Within r2SCAN+rVV10, I41md TaP(001) on R-3 ZnSnF6(01-12) is found to have a smallest cross-interface atomic separation of 1.91 Å and an interface dipole potential of -1.91 eV.
V5Si3 (101)/K2Pt (111) was studied in r2SCAN+rVV10, where its smallest cross-interface atomic separation equals 2.36 Å and its interface dipole potential equals 2.99 eV.
Within r2SCAN+rVV10, MoC (10-10)/InP (110) is found to have a smallest cross-interface atomic separation of 1.82 Å and an interface dipole potential of 1.12 eV.
Within r2SCAN+rVV10, Zn (0001)/TiO2 (101) [P42/mnm] is found to have a smallest cross-interface atomic separation of 2.05 Å and an interface dipole potential of -0.26 eV.
Sb (0001)/Si (111) was studied in r2SCAN+rVV10, where its smallest cross-interface atomic separation equals 2.63 Å.
Within r2SCAN+rVV10, WTe2 (001)/Bi2Se3 (0001) is found to have a smallest cross-interface atomic separation of 3.68 Å and an interface dipole potential of -0.28 eV.
Within r2SCAN+rVV10, rhombohedral LaAlO3 (01-12)/Rb2PtC2 (10-10) is found to have a smallest cross-interface atomic separation of 2.68 Å.
NbP (101)/Sr2PdO3 (101) was studied in r2SCAN+rVV10, where its smallest cross-interface atomic separation equals 1.91 Å and its interface dipole potential equals 2.72 eV.